{"formula": "Zr2ReTc3", "sg": "P63/mmc", "xc": "r²SCAN", "formation enthalpy [eV per atom]": -0.4}